[HSE] O interstitial defect in amorphous InGaZnO₄, at a site where it rests at charge 0 as a peroxide ion, with O bonded to Ga at 2.00 Å, Zn at 2.28 Å, and O bonded to Ga at 1.93 Å, Zn at 2.14 Å, In at 2.43 Å (remark: a learned potential made the glass; not checked against measurements, and a related check on crystals missed; a single hole may be bound too weakly; one site in one model): (0/-) defect level below the bottom of the conduction band = 0.80 eV, (-/2-) defect level below the bottom of the conduction band = 1.23 eV, (0/-) defect level above the top of the valence band = 1.56 eV, (-/2-) defect level above the top of the valence band = 1.13 eV